{"compound": "aqueous HF/H3O⁺ cleavage of the Ge–Ge bond in Ge(GeH3)2(OH)–GeH3, a cluster model for germanium", "system": "associative mechanism, 3 additional explicit waters, preformed etchant complex at 1 mol/L", "method": "ωB97M-V/C-PCM//B3LYP-D4", "remark": "this method missed its lab check; a structure keeps a stray imaginary mode", "Gibbs energy of the first transition state relative to the separated reactants (Ge-F forms and H transfer, 25 °C) [kJ/mol]": 18.4}
{"compound": "AlAs (F-43m) with Si on 1.56% of the Al sites (3.4×10²⁰ cm⁻³)", "system": "periodic array of neutral dopants, at the undoped r2SCAN lattice", "method": "r2SCAN meta-GGA", "remark": "the same calculation in HSE06 missed its lab check", "change from spin-orbit coupling in the optical effective mass (undoped host with as many electrons in rigid bands) [%]": 0.0}
{"compound": "bare β-Si3N4 (0001) surface", "system": "surface Si atom (bonded to 3 N, and to O of the adsorbate; 0.2 Å below the adsorbate-free surface's top heavy atom) beside reacted AlMe2(OiPr) (split into Al (on N), 2 × CH3 (on Si) and C3H7O (on Si)), adsorption density 0.67 nm⁻²", "method": "r2SCAN on r2SCAN+rVV10 geometries", "remark": "the surface is metastable, as it has a lower form; other products may be lower", "Bader charge of Si (ground state) [e]": 3.10, "Bader charge of Si (with the core hole, counting its charge) [e]": 3.07}
{"compound": "the reaction HCOOH* → CHOH* + O* on Rh(111) precovered with 1.9 (EtCp) per nm²", "system": "1.57 nm² cell", "method": "rev-vdW-DF2", "remark": "not checked against measurements", "reaction energy (each species adsorbed separately) [eV]": 0.21}
{"compound": "Cu diffusion along the coincidence interface of Ru(0001) with Ta-terminated WC-type TaN(0001)", "system": "periodic interface cell with 16:13 surface cells, 13.9° between the lattices, TaN strain 2.2% × 2.2%", "method": "r2SCAN meta-GGA", "remark": "this method missed its lab check; an idealized interface; metastable, as the host can rebuild around the defect", "activation energy including any defect formation (along [2-1-10]) [eV]": 3.86, "activation energy including any defect formation (along [01-10]) [eV]": 3.86, "activation energy in the easiest direction minus the bulk's [eV]": -0.88, "activation energy in the easiest direction minus the bulk's, plus the segregation energy [eV]": -1.62}
{"compound": "interstitial O near the amorphous Al2O3/β-Ga2O3(-201) interface", "system": "0.7 Å into the β-Ga2O3 from interface 1, bonded to 3 Ga at charge +1, bonded to 3 Ga at charge -2", "method": "r2SCAN meta-GGA", "remark": "one site in one model; a metastable level in HSE06; the defect moves or rebonds away from this site; its depth differs with its charge; the same calculation in HSE06 missed its lab check", "transition level above valence band of β-Ga2O3 (0/-1) [eV]": 2.66}
{"compound": "amorphous HfO2 with 6.7 OH per nm²", "system": "surface Hf atom (bonded to 6 O, and to O of the adsorbate; 3.0 Å below the adsorbate-free surface's top heavy atom) beside intact adsorbed SiMe3(OH), coverage 0.84 per nm²", "method": "HSE06 ΔSCF on r2SCAN+rVV10 geometries", "remark": "its lab check passed, but had no case like this; one small patch, and a learned potential made the glass; less sure for a transition metal in a compound", "core-level Hf 4f7/2 binding-energy shift (relative to the substrate's own line) [eV]": 0.47}
{"compound": "α-Al2O3", "space_group": "R-3c", "system": "Cl on O's site next to Hf on Al's site, charge +1, spin 1/2, about C1 symmetry, nucleus: O with 3 Al at 1.85 to 2.05 Å and 1 Hf at 2.18 Å, 2.18 Å from the atom with the most spin", "method": "PBEsol on HSE06 geometries", "isotropic ¹⁷O hyperfine coupling a [MHz]": -4.55, "axial ¹⁷O hyperfine coupling b (A∥ = a + 2b) [MHz]": -3.80, "quadrupole coupling eQVzz/h of ¹⁷O [MHz]": 2.12, "net spin on the atom (in its Voronoi cell) [electrons]": 0.045}
{"compound": "wet-etch scission of the Si-Si bond SiH(OH)-SiH2 within the amorphous-silicon model ring SiH(OH)(SiH2)5 by OH⁻", "system": "with 3 extra explicit water molecules and 1 M etchant, via an associative route", "method": "ωB97M-V/SMD//B3LYP-D4", "remark": "this method missed its lab check", "electronic energy of the product complex relative to the separated reactants [kJ/mol]": -165.5}
{"compound": "intermediate of the ligand exchange TaBr5 + Al(N(CH3)2)3 → Ta(N(CH3)2)Br4 + Al(N(CH3)2)2Br in the gas phase", "system": "singlet state, old and new bonds both present", "method": "ωB97X-D3(BJ)", "entropy at 298 K and 1 bar relative to the separated reactants [J/(mol K)]": -201.7, "total Hirshfeld charge on the first reactant's atoms [e]": 0.07}
{"compound": "H_i defect in amorphous In-Si-Zn oxide, cation ratio In:Si:Zn = 3:1:2", "system": "mean over 6 sites with 3 In around the hydroxyl's O", "method": "HSE06 hybrid DFT", "remark": "a learned potential made the glass; not checked against measurements", "lowest single-hop barrier (charge +1, the proton moves to another O) [eV]": 0.68}
{"compound": "step from cyclo[CH(O)CHCHCHCH]* and O* (initial state) to cyclo[CCHCH(O)CHCH]* and OH* (final state) on the Ir(100) facet", "method": "harmonic transition-state theory on RPBE//rev-vdW-DF2", "remark": "the barrier may be too low, as DFT didn't follow the whole path", "log10 of the forward rate constant in s⁻¹ (200 °C, per site at unit coverages)": 1.1, "log10 of the forward rate constant in s⁻¹ (300 °C, per site at unit coverages)": 3.1, "log10 of the forward rate constant in s⁻¹ (400 °C, per site at unit coverages)": 4.5, "log10 of the backward rate constant in s⁻¹ (300 °C, per site at unit coverages)": 5.5}